DFT results

With HSE03, we obtain for TaTiSi (I4/mmm) an average volume per atom of 15.5 Å^3/atom.